DFT results

TiAu2Ag6 in C2/m
functional: PBEsol+DMFT
highest long-lived on-site d-electron moment in the paramagnetic (PM) phase: 0.427 μ_B
maximum instantaneous local moment of a d shell: 1.725 μ_B
quasiparticle mass renormalisation: 1.234

TiCo4Pt in F-43m, -1.5% biaxial strain in the (111) plane
functional: PBEsol+DMFT
highest long-lived on-site d-electron moment in the paramagnetic (PM) phase: 0.622 μ_B
maximum instantaneous local moment of a d shell: 1.609 μ_B
quasiparticle mass renormalisation: 1.899

Ni₂GeS₄ in Fd3̄m, +3% biaxial strain parallel to (001), zero out-of-plane strain
functional: PBEsol+DMFT
highest long-lived on-site d-electron moment in the paramagnetic (PM) phase: 0.597 μ_B
maximum instantaneous local moment of a d shell: 1.197 μ_B
quasiparticle mass renormalisation: 2.124

Nb₂CuCS₂ in P3m1
functional: PBEsol+DMFT
highest long-lived on-site d-electron moment in the paramagnetic (PM) phase: 0.052 μ_B
maximum instantaneous local moment of a d shell: 1.673 μ_B
quasiparticle mass renormalisation: 1.066

Mo₂Ru₃Co₃ in Amm2
functional: PBEsol+DMFT
highest long-lived on-site d-electron moment in the paramagnetic (PM) phase: 0.242 μ_B
maximum instantaneous local moment of a d shell: 1.773 μ_B
quasiparticle mass renormalisation: 1.368

Mg₂Ni₂Ga₃ in C2/m
functional: PBEsol+DMFT
highest long-lived on-site d-electron moment in the paramagnetic (PM) phase: 0.000 μ_B
maximum instantaneous local moment of a d shell: 0.926 μ_B
quasiparticle mass renormalisation: 1.086

Mn₄GaPb₃ in R3, using the Mn₄GaGe₃ cell parameters
functional: PBEsol+DMFT
highest long-lived on-site d-electron moment in the paramagnetic (PM) phase: 1.842 μ_B
maximum instantaneous local moment of a d shell: 2.559 μ_B
quasiparticle mass renormalisation: 3.785

β-chromium heminitride, ε_[11̄00] = +1%, uniaxial
functional: PBEsol+DMFT
highest long-lived on-site d-electron moment in the paramagnetic (PM) phase: 0.509 μ_B
maximum instantaneous local moment of a d shell: 2.082 μ_B
quasiparticle mass renormalisation: 1.569

Pt₂VTeSe₅ in Cm
functional: PBEsol+DMFT
highest long-lived on-site d-electron moment in the paramagnetic (PM) phase: 1.044 μ_B
maximum instantaneous local moment of a d shell: 1.999 μ_B

Mn₂GeCl₆ in C2/m, using the Mn₂GeBr₆ cell parameters
functional: PBEsol+DMFT
highest long-lived on-site d-electron moment in the paramagnetic (PM) phase: 4.886 μ_B
maximum instantaneous local moment of a d shell: 4.897 μ_B

NbTa2Pt2Al4 in C222, at 4 GPa
functional: PBEsol+DMFT
highest long-lived on-site d-electron moment in the paramagnetic (PM) phase: 0.230 μ_B
maximum instantaneous local moment of a d shell: 1.757 μ_B
quasiparticle mass renormalisation: 1.044

CoNi₂Pd in P4/mmm, (001) in-plane biaxial strain of +1%
functional: PBEsol+DMFT
highest long-lived on-site d-electron moment in the paramagnetic (PM) phase: 1.393 μ_B
maximum instantaneous local moment of a d shell: 1.800 μ_B
quasiparticle mass renormalisation: 3.043

SrCuTeO₆ in P3̄1c
functional: PBEsol+DMFT
highest long-lived on-site d-electron moment in the paramagnetic (PM) phase: 0.272 μ_B
maximum instantaneous local moment of a d shell: 0.984 μ_B
quasiparticle mass renormalisation: 1.283

HfNbSnS₆ in P3̄1m
functional: PBEsol+DMFT
highest long-lived on-site d-electron moment in the paramagnetic (PM) phase: 0.308 μ_B
maximum instantaneous local moment of a d shell: 1.691 μ_B
quasiparticle mass renormalisation: 1.180

BaFeRhO₆ in P312, external pressure of 3 GPa
functional: PBEsol+DMFT
highest long-lived on-site d-electron moment in the paramagnetic (PM) phase: 2.289 μ_B
maximum instantaneous local moment of a d shell: 2.732 μ_B

Ta₃MoN₂ in P3m1, (0001) in-plane biaxial strain of -1.5%
functional: PBEsol+DMFT
highest long-lived on-site d-electron moment in the paramagnetic (PM) phase: 0.158 μ_B
maximum instantaneous local moment of a d shell: 1.777 μ_B
quasiparticle mass renormalisation: 1.067